Relaxed structures from a DFT study of S on Nb's site at the 1/2⟨111⟩ screw dislocation in Nb (Im-3m)

They can include metastable forms and reference structures, such as a clean host or a free molecule. Learned potentials proposed many of the starting structures, and made any amorphous part.

The defect in the dipole's cell (Nb404S), relaxed in PBEsol with the first 207 atoms held:
405
Lattice="20.0833 -20.8592 1.4861 20.0833 20.8592 -1.4861 0 0 8.5031" pbc="T T T"
Nb 20.99 17.399 -1.175
Nb 27.617 10.427 -0.593
Nb 15.645 8.146 -0.403
Nb 23.69 12.772 -0.394
Nb 19.699 5.807 -0.261
Nb 19.711 10.424 -0.332
Nb 19.703 15.042 -0.294
Nb 15.62 3.591 -0.241
Nb 6.013 5.881 -0.106
Nb 15.473 -1.025 0.122
Nb 10.142 3.651 0.221
Nb 4.822 -1.022 0.353
Nb 26.31 12.783 0.428
Nb 14.277 5.873 0.534
Nb 11.457 -8.085 0.644
Nb 11.462 -3.385 0.558
Nb 18.362 8.129 0.621
Nb 22.372 10.425 0.586
Nb 18.365 12.718 0.604
Nb 22.359 15.099 0.624
Nb 8.775 1.329 0.714
Nb 4.669 3.598 0.686
Nb 7.535 -5.726 0.917
Nb 14.212 1.311 0.86
Nb 8.76 5.883 1.038
Nb 3.562 -3.392 1.203
Nb 7.447 -1.036 1.178
Nb 18.022 -15.104 1.255
Nb 22.016 -12.722 1.275
Nb 18.009 -10.43 1.293
Nb 14.088 -3.372 1.294
Nb 12.903 8.155 1.34
Nb 14.072 -8.076 1.438
Nb 25.001 10.426 1.438
Nb 3.401 1.272 1.47
Nb 12.898 3.611 1.486
Nb 17.011 10.423 1.508
Nb 24.991 15.132 1.475
Nb 17.003 5.857 1.586
Nb 21.045 8.102 1.573
Nb 21.047 12.747 1.558
Nb 10.149 -10.432 1.682
Nb 10.148 -5.739 1.67
Nb 10.145 -1.034 1.655
Nb 20.99 17.399 1.659
Nb 16.892 1.268 1.823
Nb 7.389 3.617 1.793
Nb 20.809 -19.681 2.008
Nb 6.207 -3.37 2.03
Nb 16.736 -3.391 2.119
Nb 12.847 -1.041 2.131
Nb 20.678 -15.047 2.173
Nb 20.67 -10.429 2.211
Nb 11.53 5.879 2.225
Nb 27.617 10.427 2.242
Nb 16.691 -12.777 2.273
Nb 24.733 -12.705 2.3
Nb 16.692 -8.084 2.259
Nb 2.158 -1.094 2.29
Nb 12.761 -5.727 2.421
Nb 6.077 1.315 2.434
Nb 15.645 8.146 2.431
Nb 23.69 12.772 2.44
Nb 12.764 -10.432 2.472
Nb 19.711 10.424 2.502
Nb 19.703 15.042 2.541
Nb 11.511 1.324 2.578
Nb 15.62 3.591 2.593
Nb 19.699 5.807 2.573
Nb 8.84 -8.084 2.707
Nb 6.013 5.881 2.729
Nb 8.831 -3.384 2.768
Nb 15.473 -1.025 2.956
Nb 19.392 -17.403 3.054
Nb 10.142 3.651 3.055
Nb 23.371 -14.994 3.162
Nb 19.334 -12.752 3.156
Nb 15.388 -5.726 3.211
Nb 4.822 -1.022 3.187
Nb 15.38 -10.431 3.275
Nb 26.31 12.783 3.262
Nb 11.462 -3.385 3.392
Nb 14.277 5.873 3.369
Nb 22.372 10.425 3.42
Nb 18.365 12.718 3.439
Nb 11.457 -8.085 3.478
Nb 8.775 1.329 3.548
Nb 4.669 3.598 3.52
Nb 18.362 8.129 3.456
Nb 22.359 15.099 3.459
Nb 14.212 1.311 3.694
Nb 7.535 -5.726 3.752
Nb 8.76 5.883 3.872
Nb 22.059 -17.322 4
Nb 3.562 -3.392 4.038
Nb 7.447 -1.036 4.012
Nb 18.022 -15.104 4.089
Nb 22.016 -12.722 4.109
Nb 18.009 -10.43 4.128
Nb 14.088 -3.372 4.128
Nb 12.903 8.155 4.175
Nb 14.072 -8.076 4.272
Nb 3.401 1.272 4.305
Nb 12.898 3.611 4.321
Nb 17.011 10.423 4.342
Nb 25.001 10.426 4.272
Nb 24.991 15.132 4.309
Nb 17.003 5.857 4.421
Nb 21.044 8.102 4.407
Nb 21.047 12.747 4.392
Nb 10.149 -10.432 4.517
Nb 10.148 -5.739 4.504
Nb 10.145 -1.034 4.489
Nb 20.99 17.399 4.494
Nb 7.389 3.617 4.627
Nb 16.892 1.268 4.657
Nb 20.809 -19.681 4.843
Nb 6.207 -3.37 4.864
Nb 20.678 -15.047 5.007
Nb 20.67 -10.429 5.046
Nb 16.736 -3.391 4.953
Nb 12.847 -1.041 4.966
Nb 16.691 -12.777 5.107
Nb 24.733 -12.705 5.135
Nb 16.692 -8.084 5.093
Nb 2.158 -1.094 5.124
Nb 11.53 5.879 5.059
Nb 27.617 10.427 5.076
Nb 12.764 -10.432 5.306
Nb 12.761 -5.727 5.255
Nb 6.077 1.315 5.268
Nb 15.645 8.146 5.265
Nb 19.711 10.424 5.336
Nb 23.69 12.772 5.275
Nb 11.511 1.324 5.412
Nb 15.62 3.591 5.428
Nb 19.699 5.807 5.407
Nb 19.703 15.042 5.375
Nb 8.84 -8.084 5.541
Nb 8.831 -3.384 5.602
Nb 6.013 5.881 5.563
Nb 15.473 -1.025 5.79
Nb 19.392 -17.404 5.888
Nb 10.142 3.651 5.89
Nb 23.371 -14.994 5.996
Nb 19.334 -12.752 5.99
Nb 15.388 -5.726 6.045
Nb 4.822 -1.022 6.022
Nb 15.38 -10.431 6.11
Nb 26.31 12.783 6.096
Nb 11.462 -3.385 6.226
Nb 14.277 5.873 6.203
Nb 11.457 -8.085 6.313
Nb 18.362 8.129 6.29
Nb 22.372 10.425 6.254
Nb 18.365 12.718 6.273
Nb 22.359 15.099 6.293
Nb 8.775 1.329 6.382
Nb 4.669 3.598 6.355
Nb 14.212 1.311 6.529
Nb 7.535 -5.726 6.586
Nb 8.76 5.883 6.706
Nb 22.059 -17.322 6.834
Nb 7.447 -1.036 6.847
Nb 18.022 -15.104 6.923
Nb 22.016 -12.722 6.943
Nb 3.562 -3.392 6.872
Nb 18.009 -10.43 6.962
Nb 14.088 -3.372 6.962
Nb 12.903 8.155 7.009
Nb 14.072 -8.075 7.106
Nb 3.401 1.272 7.139
Nb 25.001 10.426 7.107
Nb 24.991 15.132 7.143
Nb 12.898 3.611 7.155
Nb 21.045 8.102 7.242
Nb 17.011 10.423 7.177
Nb 21.047 12.747 7.226
Nb 10.148 -5.739 7.339
Nb 10.145 -1.034 7.324
Nb 17.003 5.857 7.255
Nb 10.149 -10.432 7.351
Nb 16.892 1.268 7.491
Nb 7.389 3.617 7.461
Nb 20.809 -19.681 7.677
Nb 6.207 -3.37 7.699
Nb 20.678 -15.047 7.841
Nb 16.736 -3.391 7.787
Nb 12.847 -1.041 7.8
Nb 16.691 -12.777 7.942
Nb 20.67 -10.429 7.88
Nb 16.692 -8.084 7.927
Nb 11.53 5.879 7.894
Nb 24.733 -12.705 7.969
Nb 2.158 -1.094 7.958
Nb 12.764 -10.432 8.14
Nb 12.761 -5.727 8.089
Nb 6.077 1.315 8.103
Nb 11.511 1.324 8.247
Nb 8.84 -8.084 8.375
Nb 8.831 -3.384 8.437
Nb 19.392 -17.403 8.723
Nb 23.371 -14.994 8.831
Nb 19.334 -12.752 8.824
Nb 15.38 -10.431 8.944
Nb 15.388 -5.726 8.88
Nb 22.059 -17.322 9.669
Nb 11.53 10.43 -0.635
Nb 23.688 8.082 -0.388
Nb 15.648 12.702 -0.409
Nb 34.176 3.359 -0.165
Nb 19.576 1.179 -0.078
Nb 19.568 19.675 -0.121
Nb 30.254 0.97 0.122
Nb 30.229 5.712 0.172
Nb 10.149 8.158 0.214
Nb 27.465 -3.672 0.449
Nb 36.98 -1.274 0.428
Nb 26.308 8.069 0.427
Nb 26.314 3.355 0.508
Nb 14.278 10.425 0.458
Nb 22.364 5.755 0.637
Nb 32.907 1.037 0.697
Nb 36.82 3.388 0.674
Nb 18.316 17.316 0.726
Nb 22.262 1.085 0.828
Nb 18.322 3.532 0.76
Nb 31.625 -5.882 0.899
Nb 32.843 5.712 0.938
Nb 26.16 -1.325 1.001
Nb 18.144 -1.093 1.014
Nb 22.07 -3.536 1.115
Nb 18.022 -5.757 1.227
Nb 35.698 -3.602 1.229
Nb 28.923 3.314 1.211
Nb 28.923 8.073 1.215
Nb 22.018 -8.134 1.265
Nb 31.691 -1.325 1.317
Nb 14.069 -12.79 1.444
Nb 26.111 -10.429 1.443
Nb 26.089 -5.921 1.404
Nb 12.917 12.692 1.363
Nb 35.563 1.022 1.537
Nb 24.998 5.724 1.471
Nb 17.004 14.989 1.571
Nb 30.244 -8.153 1.72
Nb 24.933 1.023 1.685
Nb 21.001 3.452 1.686
Nb 30.296 -3.712 1.87
Nb 28.936 -1.371 1.866
Nb 20.818 -1.183 1.932
Nb 31.546 3.373 1.901
Nb 34.365 -5.89 2.027
Nb 31.538 8.07 1.992
Nb 20.681 -5.812 2.144
Nb 24.79 -3.593 2.126
Nb 27.615 5.713 2.242
Nb 11.533 10.425 2.2
Nb 24.741 -8.151 2.306
Nb 34.309 -1.321 2.337
Nb 27.588 1.008 2.41
Nb 38.224 1.09 2.431
Nb 23.688 8.082 2.444
Nb 15.654 12.695 2.428
Nb 23.659 3.392 2.549
Nb 28.864 -10.428 2.559
Nb 28.849 -5.892 2.577
Nb 34.179 3.362 2.673
Nb 19.568 19.673 2.713
Nb 19.577 1.178 2.755
Nb 23.505 -1.269 2.859
Nb 33.003 -3.63 3.032
Nb 19.397 -3.458 3.004
Nb 30.242 0.991 2.956
Nb 30.225 5.728 3.002
Nb 10.15 8.158 3.049
Nb 19.337 -8.108 3.142
Nb 23.38 -5.852 3.14
Nb 15.389 -15.138 3.229
Nb 23.371 -10.428 3.212
Nb 27.527 -3.578 3.267
Nb 36.97 -1.277 3.262
Nb 26.297 3.371 3.339
Nb 26.308 8.078 3.261
Nb 14.28 10.421 3.297
Nb 27.477 -12.696 3.4
Nb 27.492 -8.154 3.416
Nb 32.921 1.022 3.53
Nb 36.825 3.389 3.51
Nb 22.358 5.757 3.471
Nb 18.32 3.533 3.593
Nb 18.311 17.316 3.563
Nb 22.254 1.095 3.663
Nb 31.625 -5.883 3.765
Nb 26.226 -1.297 3.826
Nb 18.141 -1.094 3.847
Nb 32.842 5.711 3.777
Nb 22.077 -3.544 3.944
Nb 28.92 3.397 4.049
Nb 28.923 8.076 4.049
Nb 22.021 -8.133 4.101
Nb 18.024 -5.758 4.061
Nb 35.699 -3.611 4.072
Nb 31.576 -1.304 4.109
Nb 26.116 -5.87 4.221
Nb 12.911 12.704 4.19
Nb 14.068 -12.791 4.278
Nb 26.109 -10.424 4.282
Nb 24.993 5.733 4.299
Nb 35.562 1.021 4.368
Nb 17 14.991 4.406
Nb 24.899 1.026 4.514
Nb 20.992 3.456 4.52
Nb 30.246 -8.145 4.559
Nb 30.236 -3.59 4.674
Nb 31.55 3.382 4.724
Nb 20.817 -1.183 4.762
Nb 31.539 8.075 4.829
Nb 34.355 -5.886 4.872
Nb 20.683 -5.814 4.975
Nb 24.781 -3.576 4.96
Nb 11.534 10.432 5.033
Nb 24.742 -8.148 5.138
Nb 27.617 5.724 5.088
Nb 34.297 -1.321 5.161
Nb 28.87 -1.243 5.236
Nb 27.517 1.114 5.212
Nb 38.224 1.088 5.267
Nb 23.689 8.08 5.281
Nb 15.645 12.701 5.26
Nb 28.865 -10.418 5.393
Nb 28.864 -5.859 5.406
Nb 23.654 3.392 5.389
Nb 34.181 3.363 5.504
Nb 19.569 19.673 5.547
Nb 19.576 1.18 5.591
Nb 23.454 -1.263 5.679
Nb 30.285 1.101 5.747
Nb 19.395 -3.46 5.84
Nb 30.23 5.723 5.845
Nb 32.934 -3.583 5.872
Nb 10.149 8.159 5.881
Nb 23.375 -10.426 6.045
Nb 19.336 -8.108 5.976
Nb 23.382 -5.863 5.97
Nb 15.391 -15.138 6.065
Nb 27.471 -3.616 6.094
Nb 36.971 -1.275 6.101
Nb 26.311 8.071 6.097
Nb 14.281 10.422 6.127
Nb 27.478 -12.694 6.233
Nb 26.297 3.372 6.201
Nb 27.488 -8.142 6.251
Nb 36.821 3.386 6.345
Nb 22.36 5.752 6.307
Nb 32.929 1.006 6.366
Nb 18.319 3.532 6.428
Nb 18.315 17.317 6.396
Nb 22.249 1.089 6.502
Nb 31.619 -5.857 6.594
Nb 26.117 -1.303 6.646
Nb 32.848 5.719 6.611
Nb 18.142 -1.093 6.681
Nb 22.062 -3.543 6.779
Nb 22.014 -8.138 6.932
Nb 18.024 -5.758 6.895
Nb 35.688 -3.596 6.901
Nb 31.57 -1.282 6.944
Nb 28.92 3.353 6.909
Nb 28.928 8.074 6.887
Nb 12.906 12.708 7.025
Nb 14.069 -12.792 7.112
Nb 26.11 -10.428 7.112
Nb 26.109 -5.871 7.06
Nb 25.002 5.715 7.139
Nb 35.557 1.021 7.206
Nb 17.005 14.995 7.237
Nb 30.241 -8.136 7.39
Nb 24.93 1.037 7.364
Nb 20.994 3.453 7.357
Nb 30.156 -3.469 7.555
Nb 20.813 -1.185 7.608
Nb 31.544 3.36 7.576
Nb 34.359 -5.874 7.695
Nb 31.539 8.075 7.662
Nb 20.681 -5.814 7.812
Nb 24.724 -3.619 7.794
S 28.351 -1.609 7.798
Nb 27.625 5.714 7.923
Nb 24.736 -8.154 7.963
Nb 34.288 -1.316 7.991
Nb 27.648 0.879 8.033
Nb 38.225 1.089 8.1
Nb 28.862 -10.425 8.225
Nb 28.874 -5.871 8.229
Nb 23.665 3.382 8.221
Nb 23.5 -1.274 8.525
Nb 32.966 -3.606 8.675
Nb 19.391 -3.461 8.675
Nb 19.336 -8.107 8.81
Nb 23.372 -5.867 8.81
Nb 15.39 -15.138 8.899
Nb 23.373 -10.428 8.88
Nb 27.476 -12.696 9.067
Nb 27.485 -8.158 9.08

The defect in the dipole's cell (Nb404S), relaxed in PBEsol with the first 210 atoms held:
405
Lattice="20.0833 -20.8592 1.4861 20.0833 20.8592 -1.4861 0 0 8.5031" pbc="T T T"
Nb 20.99 17.399 -1.175
Nb 11.526 10.426 -0.655
Nb 15.645 8.146 -0.403
Nb 15.648 12.7 -0.422
Nb 23.69 12.772 -0.394
Nb 19.711 10.424 -0.332
Nb 19.703 15.042 -0.294
Nb 15.62 3.591 -0.241
Nb 6.013 5.881 -0.106
Nb 19.572 19.676 -0.13
Nb 15.473 -1.025 0.122
Nb 10.142 3.651 0.221
Nb 10.147 8.156 0.206
Nb 4.822 -1.022 0.353
Nb 26.31 12.783 0.428
Nb 14.277 5.873 0.534
Nb 14.278 10.423 0.451
Nb 11.457 -8.085 0.644
Nb 11.462 -3.385 0.558
Nb 18.362 8.129 0.621
Nb 18.365 12.718 0.604
Nb 22.359 15.099 0.624
Nb 8.775 1.329 0.714
Nb 4.669 3.598 0.686
Nb 18.322 17.317 0.713
Nb 7.535 -5.726 0.917
Nb 14.212 1.311 0.86
Nb 8.76 5.883 1.038
Nb 3.562 -3.392 1.203
Nb 7.447 -1.036 1.178
Nb 18.022 -15.104 1.255
Nb 22.016 -12.722 1.275
Nb 18.009 -10.43 1.293
Nb 14.088 -3.372 1.294
Nb 12.903 8.155 1.34
Nb 14.072 -8.076 1.438
Nb 3.401 1.272 1.47
Nb 12.898 3.611 1.486
Nb 17.011 10.423 1.508
Nb 24.991 15.132 1.475
Nb 17.003 5.857 1.586
Nb 21.047 12.747 1.558
Nb 17.01 14.989 1.551
Nb 10.148 -5.739 1.67
Nb 10.145 -1.034 1.655
Nb 20.99 17.399 1.659
Nb 7.389 3.617 1.793
Nb 20.809 -19.681 2.008
Nb 6.207 -3.37 2.03
Nb 12.847 -1.041 2.131
Nb 20.678 -15.047 2.173
Nb 20.67 -10.429 2.211
Nb 11.53 5.879 2.225
Nb 11.526 10.426 2.18
Nb 16.691 -12.777 2.273
Nb 24.733 -12.705 2.3
Nb 16.692 -8.084 2.259
Nb 2.158 -1.094 2.29
Nb 12.761 -5.727 2.421
Nb 6.077 1.315 2.434
Nb 15.645 8.146 2.431
Nb 15.648 12.7 2.413
Nb 23.69 12.772 2.44
Nb 19.711 10.424 2.502
Nb 19.703 15.042 2.541
Nb 11.511 1.324 2.578
Nb 15.62 3.591 2.593
Nb 8.84 -8.084 2.707
Nb 6.013 5.881 2.729
Nb 19.572 19.676 2.705
Nb 8.831 -3.384 2.768
Nb 15.473 -1.025 2.956
Nb 10.147 8.156 3.04
Nb 19.392 -17.403 3.054
Nb 19.336 -8.107 3.14
Nb 10.142 3.651 3.055
Nb 23.371 -14.994 3.162
Nb 19.334 -12.752 3.156
Nb 23.37 -10.428 3.205
Nb 15.388 -5.726 3.211
Nb 4.822 -1.022 3.187
Nb 15.38 -10.431 3.275
Nb 14.278 10.423 3.285
Nb 26.31 12.783 3.262
Nb 27.473 -12.699 3.39
Nb 11.462 -3.385 3.392
Nb 14.277 5.873 3.369
Nb 18.365 12.718 3.439
Nb 11.457 -8.085 3.478
Nb 8.775 1.329 3.548
Nb 4.669 3.598 3.52
Nb 18.362 8.129 3.456
Nb 22.359 15.099 3.459
Nb 18.322 17.317 3.547
Nb 14.212 1.311 3.694
Nb 7.535 -5.726 3.752
Nb 8.76 5.883 3.872
Nb 22.059 -17.322 4
Nb 3.562 -3.392 4.038
Nb 7.447 -1.036 4.012
Nb 18.022 -15.104 4.089
Nb 22.016 -12.722 4.109
Nb 18.009 -10.43 4.128
Nb 14.088 -3.372 4.128
Nb 12.903 8.155 4.175
Nb 14.072 -8.076 4.272
Nb 3.401 1.272 4.305
Nb 12.898 3.611 4.321
Nb 17.011 10.423 4.342
Nb 24.991 15.132 4.309
Nb 17.003 5.857 4.421
Nb 21.047 12.747 4.392
Nb 17.01 14.989 4.386
Nb 10.148 -5.739 4.504
Nb 10.145 -1.034 4.489
Nb 20.99 17.399 4.494
Nb 7.389 3.617 4.627
Nb 20.809 -19.681 4.843
Nb 6.207 -3.37 4.864
Nb 20.678 -15.047 5.007
Nb 20.67 -10.429 5.046
Nb 12.847 -1.041 4.966
Nb 11.526 10.426 5.014
Nb 16.691 -12.777 5.107
Nb 24.733 -12.705 5.135
Nb 16.692 -8.084 5.093
Nb 2.158 -1.094 5.124
Nb 11.53 5.879 5.059
Nb 15.648 12.7 5.247
Nb 12.761 -5.727 5.255
Nb 6.077 1.315 5.268
Nb 15.645 8.146 5.265
Nb 19.711 10.424 5.336
Nb 23.69 12.772 5.275
Nb 11.511 1.324 5.412
Nb 15.62 3.591 5.428
Nb 19.703 15.042 5.375
Nb 8.84 -8.084 5.541
Nb 19.572 19.676 5.539
Nb 8.831 -3.384 5.602
Nb 6.013 5.881 5.563
Nb 15.473 -1.025 5.79
Nb 19.392 -17.404 5.888
Nb 10.142 3.651 5.89
Nb 10.147 8.156 5.874
Nb 23.371 -14.994 5.996
Nb 19.334 -12.752 5.99
Nb 23.37 -10.427 6.039
Nb 19.336 -8.107 5.975
Nb 15.388 -5.726 6.045
Nb 4.822 -1.022 6.022
Nb 15.38 -10.431 6.11
Nb 14.278 10.423 6.12
Nb 26.31 12.783 6.096
Nb 27.473 -12.699 6.225
Nb 11.462 -3.385 6.226
Nb 14.277 5.873 6.203
Nb 11.457 -8.085 6.313
Nb 18.362 8.129 6.29
Nb 18.365 12.718 6.273
Nb 22.359 15.099 6.293
Nb 8.775 1.329 6.382
Nb 4.669 3.598 6.355
Nb 18.322 17.317 6.382
Nb 14.212 1.311 6.529
Nb 7.535 -5.726 6.586
Nb 8.76 5.883 6.706
Nb 22.059 -17.322 6.834
Nb 7.447 -1.036 6.847
Nb 18.022 -15.104 6.923
Nb 22.016 -12.722 6.943
Nb 3.562 -3.392 6.872
Nb 18.009 -10.43 6.962
Nb 14.088 -3.372 6.962
Nb 12.903 8.155 7.009
Nb 14.072 -8.075 7.106
Nb 3.401 1.272 7.139
Nb 24.991 15.132 7.143
Nb 12.898 3.611 7.155
Nb 17.011 10.423 7.177
Nb 21.047 12.747 7.226
Nb 17.01 14.989 7.22
Nb 10.148 -5.739 7.339
Nb 10.145 -1.034 7.324
Nb 17.003 5.857 7.255
Nb 7.389 3.617 7.461
Nb 20.809 -19.681 7.677
Nb 6.207 -3.37 7.699
Nb 20.678 -15.047 7.841
Nb 12.847 -1.041 7.8
Nb 16.691 -12.777 7.942
Nb 20.67 -10.429 7.88
Nb 16.692 -8.084 7.927
Nb 11.53 5.879 7.894
Nb 24.733 -12.705 7.969
Nb 2.158 -1.094 7.958
Nb 12.761 -5.727 8.089
Nb 6.077 1.315 8.103
Nb 11.511 1.324 8.247
Nb 8.84 -8.084 8.375
Nb 8.831 -3.384 8.437
Nb 19.392 -17.403 8.723
Nb 23.371 -14.994 8.831
Nb 19.334 -12.752 8.824
Nb 19.336 -8.107 8.809
Nb 15.38 -10.431 8.944
Nb 23.37 -10.427 8.874
Nb 15.388 -5.726 8.88
Nb 27.473 -12.699 9.059
Nb 22.059 -17.322 9.669
Nb 27.618 10.425 -0.6
Nb 23.696 8.071 -0.392
Nb 19.703 5.806 -0.265
Nb 34.166 3.356 -0.167
Nb 19.562 1.177 -0.057
S 27.128 0.688 -0.006
Nb 23.451 -1.275 0.094
Nb 30.052 1.071 0.09
Nb 30.228 5.724 0.168
Nb 36.974 -1.271 0.409
Nb 26.313 8.061 0.426
Nb 27.496 -3.608 0.459
Nb 26.354 3.231 0.497
Nb 22.374 5.739 0.643
Nb 22.372 10.424 0.584
Nb 32.882 1.025 0.675
Nb 36.818 3.382 0.669
Nb 18.316 3.536 0.763
Nb 31.621 -5.882 0.862
Nb 22.24 1.085 0.861
Nb 32.843 5.712 0.945
Nb 18.131 -1.097 1.023
Nb 22.067 -3.535 1.14
Nb 26.151 -1.362 1.141
Nb 18.026 -5.757 1.228
Nb 35.71 -3.598 1.193
Nb 31.575 -1.276 1.158
Nb 28.922 8.062 1.214
Nb 22.023 -8.13 1.265
Nb 28.933 3.375 1.278
Nb 12.907 12.697 1.325
Nb 14.07 -12.792 1.444
Nb 26.104 -10.425 1.433
Nb 26.11 -5.871 1.376
Nb 24.999 10.422 1.432
Nb 35.549 1.017 1.514
Nb 25.01 5.701 1.476
Nb 21.05 8.1 1.568
Nb 10.147 -10.434 1.674
Nb 30.234 -8.16 1.687
Nb 30.263 -3.655 1.694
Nb 20.998 3.447 1.697
Nb 24.891 1.007 1.798
Nb 16.89 1.269 1.824
Nb 31.541 3.364 1.898
Nb 34.367 -5.881 1.988
Nb 20.804 -1.181 1.958
Nb 31.538 8.071 1.992
Nb 16.734 -3.393 2.12
Nb 20.686 -5.809 2.15
Nb 24.754 -3.611 2.184
Nb 27.606 5.668 2.241
Nb 27.615 10.421 2.232
Nb 24.742 -8.146 2.295
Nb 28.933 -1.43 2.335
Nb 34.297 -1.317 2.272
Nb 38.222 1.088 2.421
Nb 23.692 8.075 2.446
Nb 12.762 -10.436 2.468
Nb 28.855 -10.429 2.54
Nb 28.859 -5.886 2.522
Nb 27.589 0.97 2.566
Nb 23.674 3.373 2.578
Nb 19.709 5.806 2.568
Nb 34.179 3.36 2.664
Nb 19.568 1.177 2.771
Nb 32.997 -3.618 2.931
Nb 23.506 -1.259 2.931
Nb 30.275 1.026 2.943
Nb 19.394 -3.458 3.018
Nb 30.228 5.725 3.007
Nb 15.389 -15.142 3.226
Nb 23.386 -5.852 3.15
Nb 36.984 -1.274 3.241
Nb 27.487 -3.617 3.303
Nb 26.305 8.063 3.252
Nb 27.484 -8.158 3.391
Nb 26.325 3.316 3.373
Nb 22.371 10.426 3.417
Nb 32.923 1.023 3.507
Nb 36.826 3.386 3.502
Nb 22.371 5.747 3.472
Nb 18.318 3.534 3.595
Nb 31.626 -5.887 3.699
Nb 22.249 1.087 3.701
Nb 32.853 5.717 3.777
Nb 18.138 -1.096 3.855
Nb 35.709 -3.601 4.028
Nb 22.074 -3.521 3.977
Nb 26.213 -1.274 3.958
Nb 31.628 -1.343 4.021
Nb 28.917 8.073 4.045
Nb 22.021 -8.131 4.1
Nb 18.026 -5.758 4.062
Nb 28.919 3.342 4.11
Nb 26.117 -5.867 4.212
Nb 12.907 12.694 4.162
Nb 14.07 -12.791 4.278
Nb 26.104 -10.424 4.269
Nb 35.563 1.016 4.343
Nb 25.001 5.717 4.306
Nb 25 10.428 4.266
Nb 21.046 8.103 4.403
Nb 10.147 -10.439 4.507
Nb 30.237 -8.161 4.522
Nb 30.242 -3.634 4.536
Nb 20.994 3.457 4.529
Nb 24.943 1.037 4.632
Nb 16.889 1.268 4.657
Nb 31.561 3.397 4.731
Nb 34.371 -5.893 4.824
Nb 20.811 -1.189 4.788
Nb 31.536 8.068 4.827
Nb 20.691 -5.808 4.985
Nb 24.78 -3.569 5.001
Nb 16.736 -3.394 4.954
Nb 24.741 -8.141 5.133
Nb 28.883 -1.298 5.118
Nb 34.301 -1.323 5.116
Nb 27.625 5.724 5.079
Nb 27.617 10.423 5.066
Nb 12.762 -10.436 5.302
Nb 38.221 1.086 5.259
Nb 23.689 8.085 5.274
Nb 28.856 -10.429 5.375
Nb 28.858 -5.875 5.357
Nb 23.639 3.378 5.407
Nb 19.702 5.809 5.403
Nb 34.182 3.362 5.496
Nb 19.567 1.178 5.6
Nb 27.582 1.082 5.724
Nb 32.992 -3.62 5.768
Nb 19.395 -3.462 5.85
Nb 23.511 -1.244 5.769
Nb 30.33 1.05 5.756
Nb 30.235 5.743 5.84
Nb 23.39 -5.851 5.983
Nb 15.392 -15.139 6.066
Nb 27.495 -3.58 6.129
Nb 36.973 -1.277 6.078
Nb 26.306 8.066 6.091
Nb 27.482 -8.15 6.226
Nb 26.265 3.44 6.174
Nb 32.941 1.024 6.349
Nb 36.82 3.387 6.341
Nb 22.369 5.748 6.312
Nb 22.373 10.423 6.253
Nb 18.317 3.536 6.432
Nb 31.619 -5.875 6.528
Nb 22.198 1.091 6.522
Nb 32.847 5.717 6.615
Nb 18.137 -1.097 6.69
Nb 22.076 -3.533 6.805
Nb 26.172 -1.279 6.795
Nb 22.023 -8.131 6.933
Nb 18.026 -5.758 6.897
Nb 35.708 -3.604 6.865
Nb 31.564 -1.318 6.869
Nb 28.944 3.424 6.906
Nb 28.922 8.078 6.885
Nb 26.114 -5.858 7.045
Nb 12.91 12.696 6.994
Nb 14.071 -12.789 7.115
Nb 26.105 -10.423 7.102
Nb 25.004 10.425 7.101
Nb 35.549 1.015 7.185
Nb 25.002 5.711 7.165
Nb 21.049 8.097 7.238
Nb 10.149 -10.435 7.343
Nb 30.236 -8.154 7.355
Nb 30.241 -3.628 7.359
Nb 20.988 3.45 7.37
Nb 24.86 1.042 7.452
Nb 16.89 1.268 7.491
Nb 20.799 -1.187 7.623
Nb 31.538 3.364 7.58
Nb 34.364 -5.882 7.657
Nb 31.539 8.078 7.667
Nb 20.685 -5.813 7.818
Nb 24.77 -3.569 7.834
Nb 16.735 -3.395 7.789
Nb 27.607 5.7 7.938
Nb 24.741 -8.144 7.964
Nb 34.286 -1.317 7.955
Nb 28.809 -1.249 7.961
Nb 12.763 -10.434 8.136
Nb 38.224 1.087 8.092
Nb 28.855 -10.428 8.207
Nb 28.857 -5.869 8.188
Nb 23.661 3.38 8.257
Nb 32.982 -3.603 8.598
Nb 19.394 -3.46 8.685
Nb 23.382 -5.856 8.807
Nb 15.392 -15.139 8.9
Nb 27.481 -8.156 9.057
